DFT results

CoBa2O4(100) [Pnma], O (out of BaO) termination above Ba (out of BaO) and Ba | r2SCAN+U | surface energy σ: 0.81 J/m²
V2LuO6(001) [P-1], O termination above O and V | r2SCAN+U | surface energy σ: 0.89 J/m²